Relaxed structures from a DFT study of GaMe3 adsorbed on β-Si3N4(10-10) with 4.5 NH2 and 4.5 NH per nm²

They can include metastable forms and reference structures, such as a clean host or a free molecule. Learned potentials proposed many of the starting structures, and made any amorphous part.

A slab (C3GaH39N54Si36), relaxed in r2SCAN+rVV10 with the first 48 atoms held:
133
Lattice="11.5584 0 0 -1.5723 11.451 0 0 0 30" pbc="T T F"
H 10.957 0.417 5
H 8.768 2.325 5
H 6.58 4.234 5
H 4.391 6.143 5
H 2.203 8.051 5
H 0.014 9.96 5
H 4.838 0.961 6.159
H 2.649 2.869 6.159
H 0.461 4.778 6.159
H 9.831 6.686 6.159
H 7.642 8.595 6.159
H 5.454 10.504 6.159
Si 10.872 0.317 6.477
Si 8.683 2.225 6.477
Si 6.495 4.134 6.477
Si 4.306 6.042 6.477
Si 2.118 7.951 6.477
Si -0.071 9.859 6.477
N 5.232 0.477 6.955
N 9.247 0.663 6.975
N 3.044 2.386 6.955
N 7.058 2.571 6.975
N 0.855 4.294 6.955
N 4.87 4.48 6.975
N 10.225 6.203 6.955
N 2.681 6.388 6.975
N 8.037 8.111 6.955
N 0.493 8.297 6.975
N 5.848 10.02 6.955
N 9.863 10.205 6.975
N 0.355 1.511 7.179
N 9.725 3.42 7.179
N 7.536 5.328 7.179
N 5.348 7.237 7.179
N 3.159 9.145 7.179
N 0.971 11.054 7.179
Si 1.998 1.187 7.629
Si -0.191 3.095 7.629
Si 9.18 5.003 7.629
Si 6.991 6.912 7.629
Si 4.803 8.82 7.629
Si 2.614 10.729 7.629
Si 6.138 1.516 7.997
Si 3.95 3.425 7.997
Si 1.761 5.333 7.997
Si -0.427 7.242 7.997
Si 8.943 9.15 7.997
Si 6.754 11.059 7.997
N 7.25 0.597 8.939
N 5.066 2.515 8.947
N 2.882 4.419 8.949
N 0.683 6.32 8.945
N 10.056 8.233 8.945
N 7.87 10.143 8.942
N 2.121 1.275 9.36
N -0.07 3.183 9.36
N 9.299 5.084 9.357
N 7.106 6.988 9.357
N 4.925 8.908 9.357
N 2.741 10.818 9.36
Si 3.245 0.36 10.313
Si 1.057 2.272 10.315
Si 10.428 4.179 10.315
Si 8.248 6.09 10.308
Si 6.054 7.999 10.304
Si 3.859 9.899 10.313
Si 7.379 0.723 10.657
Si 5.193 2.647 10.671
Si 3.012 4.558 10.677
Si 0.815 6.466 10.669
Si 10.19 8.378 10.671
Si 8.007 10.277 10.665
N 9.015 0.402 11.133
N 6.834 2.301 11.12
N 2.455 6.137 11.131
N 0.269 8.048 11.134
N 9.642 9.961 11.146
N 4.66 4.231 11.173
N 4.159 1.433 11.3
N 1.98 3.34 11.291
N -0.226 5.257 11.285
N 9.138 7.177 11.28
N 6.957 9.076 11.284
N 4.765 10.973 11.31
N 0.16 1.248 11.396
N 9.534 3.152 11.406
N 7.36 5.052 11.392
N 5.158 6.976 11.385
N 2.973 8.87 11.391
N 0.786 10.778 11.386
Si 10.078 1.562 11.844
Si 7.884 3.466 11.837
Si 5.734 5.422 11.843
Si 3.519 7.29 11.852
Si 1.339 9.198 11.859
Si -0.843 11.118 11.864
H 4.497 0.995 12.147
H 5.142 10.509 12.127
H 2.208 2.985 12.208
H 7.192 8.718 12.2
H -0.137 5.02 12.262
H 9.242 6.926 12.253
N 9.953 1.247 13.539
N 7.581 3.249 13.53
N 5.72 5.377 13.61
N 3.439 6.985 13.552
N 1.273 8.914 13.559
N -0.879 10.864 13.572
H 8.988 5.614 13.656
H 5.744 8.687 13.673
H 7.346 2.311 13.817
H 9.069 0.909 13.884
H 6.052 4.454 13.903
H 4.763 5.54 13.933
H 2.494 7.107 13.904
H 0.368 9.14 13.959
H 9.8 11.171 13.975
H 4.053 7.56 14.118
H 1.994 9.368 14.105
H -0.125 11.321 14.07
H 10.347 1.909 14.193
H 8.198 3.677 14.207
H 9.388 7.123 14.478
H 7.223 9.157 14.503
C 8.802 6.201 14.559
C 6.335 8.52 14.576
Ga 6.871 6.614 14.9
H 9.218 5.64 15.402
H 5.75 8.883 15.428
C 6.165 5.86 16.596
H 6.382 4.792 16.692
H 5.081 5.985 16.676
H 6.612 6.358 17.46

A slab (C3GaH39N54Si36), relaxed in r2SCAN+rVV10 with the first 48 atoms held:
133
Lattice="11.5584 0 0 -1.5723 11.451 0 0 0 30" pbc="T T F"
H 10.957 0.417 5
H 8.768 2.325 5
H 6.58 4.234 5
H 4.391 6.143 5
H 2.203 8.051 5
H 0.014 9.96 5
H 4.838 0.961 6.159
H 2.649 2.869 6.159
H 0.461 4.778 6.159
H 9.831 6.686 6.159
H 7.642 8.595 6.159
H 5.454 10.504 6.159
Si 10.872 0.317 6.477
Si 8.683 2.225 6.477
Si 6.495 4.134 6.477
Si 4.306 6.042 6.477
Si 2.118 7.951 6.477
Si -0.071 9.859 6.477
N 5.232 0.477 6.955
N 9.247 0.663 6.975
N 3.044 2.386 6.955
N 7.058 2.571 6.975
N 0.855 4.294 6.955
N 4.87 4.48 6.975
N 10.225 6.203 6.955
N 2.681 6.388 6.975
N 8.037 8.111 6.955
N 0.493 8.297 6.975
N 5.848 10.02 6.955
N 9.863 10.205 6.975
N 0.355 1.511 7.179
N 9.725 3.42 7.179
N 7.536 5.328 7.179
N 5.348 7.237 7.179
N 3.159 9.145 7.179
N 0.971 11.054 7.179
Si 1.998 1.187 7.629
Si -0.191 3.095 7.629
Si 9.18 5.003 7.629
Si 6.991 6.912 7.629
Si 4.803 8.82 7.629
Si 2.614 10.729 7.629
Si 6.138 1.516 7.997
Si 3.95 3.425 7.997
Si 1.761 5.333 7.997
Si -0.427 7.242 7.997
Si 8.943 9.15 7.997
Si 6.754 11.059 7.997
N 7.249 0.595 8.945
N 5.062 2.508 8.945
N 2.877 4.418 8.943
N 0.685 6.322 8.939
N 10.059 8.24 8.946
N 7.875 10.145 8.949
N 2.113 1.262 9.357
N -0.069 3.182 9.357
N 9.306 5.092 9.36
N 7.114 7 9.36
N 4.923 8.909 9.36
N 2.733 10.81 9.357
Si 3.255 0.364 10.309
Si 1.061 2.273 10.304
Si 10.424 4.173 10.313
Si 8.238 6.085 10.313
Si 6.05 7.998 10.315
Si 3.862 9.904 10.315
Si 7.38 0.74 10.669
Si 5.196 2.653 10.671
Si 3.014 4.551 10.665
Si 0.813 6.448 10.657
Si 10.186 8.372 10.671
Si 8.005 10.283 10.677
N 9.02 0.412 11.13
N 6.834 2.323 11.134
N 4.648 4.236 11.146
N 2.449 6.127 11.134
N 0.268 8.026 11.12
N 9.652 9.957 11.173
N 4.145 1.452 11.28
N 1.963 3.35 11.284
N -0.228 5.248 11.31
N 9.151 7.158 11.301
N 6.973 9.065 11.291
N 4.768 10.982 11.284
N 0.165 1.25 11.385
N 9.539 3.143 11.391
N 7.351 5.052 11.386
N 5.153 6.973 11.396
N 2.968 8.877 11.406
N 0.795 10.777 11.391
Si 3.513 7.288 11.845
Si 1.318 9.191 11.836
Si -0.832 11.147 11.844
Si 10.084 1.564 11.853
Si 7.904 3.473 11.859
Si 5.723 5.391 11.864
H 0.15 4.783 12.127
H 9.495 6.717 12.144
H 2.197 2.994 12.201
H 7.21 8.704 12.204
H 4.25 1.202 12.253
H 4.859 10.744 12.261
N 3.393 6.972 13.54
N 1.015 8.97 13.528
N 10.002 1.255 13.552
N 7.839 3.187 13.559
N 5.687 5.137 13.572
N -0.846 11.1 13.61
H 0.746 2.963 13.671
H 2.408 11.345 13.659
H 0.773 8.035 13.815
H 9.058 1.378 13.904
H 2.503 6.653 13.89
H -0.508 10.178 13.901
H 9.754 11.256 13.933
H 6.934 3.413 13.959
H 4.807 5.444 13.976
H 10.618 1.827 14.12
H 8.56 3.64 14.105
H 6.441 5.593 14.071
H 3.799 7.63 14.191
H 1.63 9.398 14.208
H 4.385 1.392 14.498
H 2.22 3.43 14.511
C 3.796 0.472 14.569
C 1.33 2.794 14.579
Ga 1.866 0.888 14.907
H 0.741 3.158 15.426
H 2.636 11.351 15.406
C 1.151 0.136 16.599
H 0.068 0.27 16.678
H -0.214 10.516 16.691
H 1.6 0.626 17.466

A slab (C3GaH39N54Si36), relaxed in r2SCAN+rVV10 with the first 48 atoms held:
133
Lattice="11.5584 0 0 -1.5723 11.451 0 0 0 30" pbc="T T F"
H 10.957 0.417 5
H 8.768 2.325 5
H 6.58 4.234 5
H 4.391 6.143 5
H 2.203 8.051 5
H 0.014 9.96 5
H 4.838 0.961 6.159
H 2.649 2.869 6.159
H 0.461 4.778 6.159
H 9.831 6.686 6.159
H 7.642 8.595 6.159
H 5.454 10.504 6.159
Si 10.872 0.317 6.477
Si 8.683 2.225 6.477
Si 6.495 4.134 6.477
Si 4.306 6.042 6.477
Si 2.118 7.951 6.477
Si -0.071 9.859 6.477
N 5.232 0.477 6.955
N 9.247 0.663 6.975
N 3.044 2.386 6.955
N 7.058 2.571 6.975
N 0.855 4.294 6.955
N 4.87 4.48 6.975
N 10.225 6.203 6.955
N 2.681 6.388 6.975
N 8.037 8.111 6.955
N 0.493 8.297 6.975
N 5.848 10.02 6.955
N 9.863 10.205 6.975
N 0.355 1.511 7.179
N 9.725 3.42 7.179
N 7.536 5.328 7.179
N 5.348 7.237 7.179
N 3.159 9.145 7.179
N 0.971 11.054 7.179
Si 1.998 1.187 7.629
Si -0.191 3.095 7.629
Si 9.18 5.003 7.629
Si 6.991 6.912 7.629
Si 4.803 8.82 7.629
Si 2.614 10.729 7.629
Si 6.138 1.516 7.997
Si 3.95 3.425 7.997
Si 1.761 5.333 7.997
Si -0.427 7.242 7.997
Si 8.943 9.15 7.997
Si 6.754 11.059 7.997
N 7.252 0.601 8.947
N 5.064 2.506 8.944
N 2.876 4.42 8.948
N 10.055 8.233 8.945
N 7.867 10.143 8.945
N 0.691 6.327 8.952
N 2.114 1.264 9.351
N -0.071 3.176 9.355
N 9.304 5.087 9.36
N 7.118 6.995 9.359
N 4.931 8.905 9.358
N 2.739 10.816 9.353
Si 3.238 0.349 10.303
Si 1.052 2.255 10.305
Si 10.427 4.169 10.311
Si 8.239 6.08 10.312
Si 6.055 7.992 10.31
Si 3.864 9.905 10.304
Si 7.381 0.734 10.672
Si 5.184 2.628 10.668
Si 2.994 4.543 10.674
Si 0.812 6.458 10.681
Si 10.18 8.369 10.671
Si 7.993 10.28 10.672
N 9.016 0.408 11.145
N 4.635 4.209 11.132
N 0.257 8.037 11.144
N 9.628 9.947 11.141
N 6.823 2.31 11.153
N 2.45 6.122 11.184
N 4.136 1.429 11.275
N 1.947 3.339 11.282
N -0.235 5.249 11.306
N 9.139 7.155 11.307
N 6.957 9.062 11.304
N 4.771 10.973 11.289
N 0.165 1.225 11.38
N 9.534 3.139 11.382
N 7.342 5.041 11.385
N 5.161 6.945 11.376
N 2.967 8.867 11.364
N 0.779 10.768 11.377
Si 7.903 3.463 11.85
Si 5.706 5.362 11.819
Si 3.529 7.304 11.841
Si 10.096 1.56 11.857
Si 1.336 9.193 11.851
Si -0.851 11.099 11.854
H 9.497 6.717 12.145
H 7.31 8.627 12.147
H 4.271 1.149 12.235
H 2.13 3.029 12.226
H 0.077 4.837 12.176
H 5.002 10.623 12.208
H 5.682 1.586 13.543
N 10.058 1.295 13.564
N 7.859 3.235 13.552
N 5.536 5.16 13.581
N 3.563 7.145 13.574
N 1.284 8.916 13.553
N -0.901 10.827 13.558
H 2.405 4.643 13.68
H 4.837 5.885 13.849
H 0.368 9.132 13.935
H 9.163 1.552 13.966
H 6.986 3.052 14.025
H 2.636 7.174 13.986
H 4.095 7.895 14.005
H 9.75 11.061 13.952
H 10.783 1.788 14.073
H 8.484 3.775 14.133
H 6.401 5.37 14.068
H 1.972 9.435 14.086
H -0.191 11.322 14.084
H 4.202 1.189 14.417
C 5.118 1.79 14.454
H 2.067 3.086 14.454
C 2.619 4.027 14.556
Ga 4.561 3.683 14.837
H 5.715 1.411 15.289
H 2.208 4.553 15.423
H 6.438 4.298 16.536
C 5.347 4.395 16.515
H 5.103 5.45 16.667
H 4.966 3.848 17.381

A slab (H30N54Si36), relaxed in r2SCAN+rVV10 with the first 48 atoms held:
120
Lattice="11.5584 0 0 -1.5723 11.451 0 0 0 26" pbc="T T F"
H 10.957 0.417 5
H 8.768 2.325 5
H 6.58 4.234 5
H 4.391 6.143 5
H 2.203 8.051 5
H 0.014 9.96 5
H 4.838 0.961 6.159
H 2.649 2.869 6.159
H 0.461 4.778 6.159
H 9.831 6.686 6.159
H 7.642 8.595 6.159
H 5.454 10.504 6.159
Si 10.872 0.317 6.477
Si 8.683 2.225 6.477
Si 6.495 4.134 6.477
Si 4.306 6.042 6.477
Si 2.118 7.951 6.477
Si -0.071 9.859 6.477
N 5.232 0.477 6.955
N 9.247 0.663 6.975
N 3.044 2.386 6.955
N 7.058 2.571 6.975
N 0.855 4.294 6.955
N 4.87 4.48 6.975
N 10.225 6.203 6.955
N 2.681 6.388 6.975
N 8.037 8.111 6.955
N 0.493 8.297 6.975
N 5.848 10.02 6.955
N 9.863 10.205 6.975
N 0.355 1.511 7.179
N 9.725 3.42 7.179
N 7.536 5.328 7.179
N 5.348 7.237 7.179
N 3.159 9.145 7.179
N 0.971 11.054 7.179
Si 1.998 1.187 7.629
Si -0.191 3.095 7.629
Si 9.18 5.003 7.629
Si 6.991 6.912 7.629
Si 4.803 8.82 7.629
Si 2.614 10.729 7.629
Si 6.138 1.516 7.997
Si 3.95 3.425 7.997
Si 1.761 5.333 7.997
Si -0.427 7.242 7.997
Si 8.943 9.15 7.997
Si 6.754 11.059 7.997
N 7.248 0.598 8.945
N 5.06 2.506 8.945
N 2.873 4.417 8.947
N 0.686 6.324 8.943
N 10.056 8.237 8.944
N 7.87 10.144 8.948
N 2.125 1.264 9.357
N -0.061 3.181 9.355
N 9.309 5.089 9.358
N 7.12 6.995 9.358
N 4.928 8.9 9.359
N 2.74 10.807 9.358
Si 3.238 0.339 10.31
Si 1.048 2.249 10.305
Si 10.418 4.158 10.306
Si 8.232 6.069 10.308
Si 6.046 7.979 10.309
Si 3.855 9.886 10.31
Si 7.366 0.72 10.672
Si 5.177 2.628 10.672
Si 2.99 4.536 10.674
Si 0.8 6.437 10.668
Si 10.166 8.363 10.67
Si 7.993 10.268 10.679
N 8.995 0.387 11.147
N 6.809 2.295 11.146
N 4.623 4.204 11.149
N 0.238 8.008 11.137
N 2.433 6.112 11.154
N 9.629 9.936 11.169
N 0.141 1.206 11.34
N 4.135 1.417 11.302
N 1.944 3.326 11.307
N -0.24 5.228 11.316
N 9.136 7.139 11.312
N 6.955 9.047 11.308
N 4.757 10.956 11.307
N 9.52 3.114 11.354
N 7.337 5.024 11.361
N 5.149 6.934 11.363
N 2.955 8.845 11.374
N 0.776 10.739 11.368
Si 10.082 1.543 11.836
Si 7.895 3.449 11.839
Si 5.709 5.358 11.84
Si 3.522 7.269 11.845
Si 1.317 9.163 11.817
Si -0.845 11.116 11.873
H 2.296 2.878 12.145
H 0.187 4.733 12.091
H 9.568 6.642 12.082
H 7.34 8.583 12.121
H 5.127 10.509 12.136
H 4.455 1.003 12.167
N 10.053 1.294 13.541
N 7.853 3.192 13.549
N 5.667 5.098 13.55
N 1.207 8.834 13.516
N 3.504 7.017 13.557
N -0.794 11.114 13.584
H 9.156 1.54 13.948
H 6.947 3.434 13.939
H 4.759 5.332 13.941
H 0.322 8.528 13.888
H 10.79 1.77 14.046
H 2.613 7.28 13.961
H -0.145 10.498 14.037
H 8.565 3.7 14.061
H 6.373 5.612 14.063
H 4.237 7.513 14.05
H 9.889 11.212 14.077
H 1.722 9.387 14.186
